{"compound": "Ca2BiO2(AsO4)", "space_group": "Cmc21", "method": "r2SCAN meta-GGA", "calculated E_gap [eV]": 3.8}
{"compound": "orthorhombic O4 S3 Y4", "space_group": "Amm2", "method": "DD-r2SCANH with spin-orbit coupling", "calculated E_gap [eV]": 3.6}